Computed values

Task: estimate the PBEsol+DMFT result for Cu₂Ni₂CoRh (Cm).
Answer: largest paramagnetic-state d-shell local moment at long times 1.180 μB, maximum short-time (τ = 0) d-shell moment 1.722 μB and mass enhancement factor 2.276